First-principles data

| Compound | Space group | Functional | Average volume per atom [Å3/atom] |
|---|---|---|---|
| RbKCl2 | R-3m | r²SCAN+rVV10 | 32.6 |